* platinum diselenide monolayer/gold (111) interface: r2SCAN+rVV10 ideal work of separation (unrelaxed) 0.798 J/m2, height of the monolayer above the substrate surface 2.64 Å, contact work function 5.23 eV, ΔE_vac on adding the sheet -0.407 eV
* interface of LaAl0.5Sc0.5O3 with K0.5Na0.5TaO3, coherently strained to (001)-oriented BaSn0.25Ti0.75O3: a dielectric-dependent hybrid with spin–orbit coupling (remark: this method failed a lab check: barrier for electrons) electron barrier from LaAl0.5Sc0.5O3 into K0.5Na0.5TaO3 -2.42 eV